Compound; Space group; Case; Theory; Calculated band gap Eg [eV]; experiment
C4H8N2O2Se; P-1; -; evGW@r²SCAN; 5.77; -
Al6P3AsSb2; P3m1; -; GW (G₀W₀@HSE06); 1.20; -
Cu4Cd3GeBi4; P-43m; -; DFT-HSE06; 0.00; -
stannite Cu2CdSnS4; -; -0.5% strain applied along the [100] axis; r²SCANh; 1.05; unstrained Cu2CdSnS4 (stannite, I-42m): band gap 1.29 eV (direct)
CsBrF6; R-3m; -; DFT-HSE06; 5.26; -
Nb3VAu2; P1; -; DFT (LDA); 0.00; -
Ta3Si5C8; P3m1; -; DFT (LDA); 0.00; -
LaLi3Al2; P6/mmm; -0.5% strain applied along the [11-20] axis; DFT-HSE06; 0.00; -
TiNi5; Cmmm; -; DFT-r2SCAN; 0.00; -
Sr2Bi2O7; C2/m; fixed Ba2Bi2O7 cell; DFT-PBEsol; 0.67; -
stannite-type Cu2HgSiTe4; -; at a pressure of 2 GPa; GW (G₀W₀@r²SCAN); 0.71; -
In4SiS4; Cc; -; evGW0@r²SCAN; 0.93; -
AgAuGa2Se4; I-4; +0.75% strain applied along the [100] axis; rSCAN; 0.19; -
NiAs-type BaO; P63/mmc; -3% equibiaxial strain in (10-10), other strain components zero; DFT-HSE06; 3.77; unstrained BaO (Fm-3m): band gap 4.2 eV (single crystal)
ordered InP0.5As0.25Sb0.25; Pmm2; -; DFT-PBEsol; 0.00; -
CaTaO2; C2/m; -; DFT-HSE06; 0.00; -
Sc2SSe2; I41md; at 2 GPa; DFT-HSE06; 2.99; -
Nb4Al; Fmmm; -0.75% strain applied along the [001] axis; SCAN+rVV10; 0.00; -
LaY3Ag2; P4/mmm; +1.2% strain applied along the [110] axis; r²SCAN+SOC; 0.00; -
CaZrN2; R-3m; -; DFT-HSE06; 1.42; -
TaCd; Cmme; -; DFT-HSE06; 0.00; -
GeH4; P212121; -; GW (G₀W₀@HSE06); 9.45; -
Nb4Co3Ni3Cu2; Pm; +1.6% biaxial strain in the (001) plane; DFT-HSE06; 0.00; -
VSi2; I4/mmm; fixed VGe2 cell; DFT-HSE06; 0.00; unstrained VSi2 (P6222): band gap 0 eV (a metal, no gap)
Mg4HfSiO8; P3m1; -; DD-r²SCANH; 7.71; -
HfSnSe2Te2; Cm; -; vdW-DF-cx; 0.00; -
BaCdPCl; R3m; on the lattice of BaSrPCl; DFT-HSE06; 1.73; -
Bi3SbS3; P21/m; -; DFT-HSE06; 1.06; -
Sr3Sc2O6; I4/mmm; -; DD-RSH-CAM; 5.39; -
LuNi4Ga2Al; R-3m; under biaxial strain of -1% in the (10-10) plane; HISS+SOC; 0.00; -
C3H6N8; P-1; -; HSE06+D3(BJ); 5.26; -
In3PBi2; P4/mmm; -; HISS; 0.00; -